| Compound | Symmetry | Method | dip position in the reflection spectrum [nm] | dip reflectance [%] |
|---|---|---|---|---|
| La3O2N | Fddd | r2SCAN | 470 | 2 |
| Ca2GaGe3 | Cm | r2SCAN | 500 | 52 |
| La3Al4Si6 | P-3m1 | r2SCAN | 650 | 42 |
| YTi2Ir3 | P4/mmm | r2SCAN | 440 | 48 |
| YPt3 | P6_3/mmc | r2SCAN | 670 | 46 |
| Ta4Sb | I4/m | r2SCAN | 640 | 51 |
| Ti3AgC | Cmcm | r2SCAN | 400 | 40 |
| ThZnGe2 | I4/mmm | r2SCAN | 630 | 48 |